harmonic transition-state theory on RPBE//rev-vdW-DF2 predicts that the CH2CHCHCH + O → CH2CHCCH + OH reaction with all species adsorbed on Ir(100) has a log10 of the forward rate constant in s⁻¹ (200 °C, per site at unit coverages) of -0.3, a log10 of the forward rate constant in s⁻¹ (300 °C, per site at unit coverages) of 2.1, a log10 of the forward rate constant in s⁻¹ (400 °C, per site at unit coverages) of 3.7 and a log10 of the backward rate constant in s⁻¹ (300 °C, per site at unit coverages) of -1.1.